First-principles data

BeZn₂F₆ (C222) was studied in PBEsol (remark: doubtful: the cell and its end members may not have kept one structure), where its energy of mixing from BeF2 and ZnF2 in the P6222 structure equals 1.840 meV/atom.